At the r2SCAN+rVV10 level, a C atom (in C12H34N4Zr; bonded to 3 H and N; one of 4 alike) of reacted Zr(NEtMe)4 (turned into C12H34N4Zr (with H2 from the slab, on O)) on amorphous SiO2 with a surface OH density of 4.1 nm⁻² (adsorption density 0.69 nm⁻²) (remark: one small patch, and a learned potential made the glass; the surface is metastable, as it has a lower form; other products may be lower) shows a length of the C–H bond of 1.10 Å, a length of the C–N bond of 1.46 Å and a vertical distance above the highest heavy atom of the adsorbate-free surface of 2.1 Å.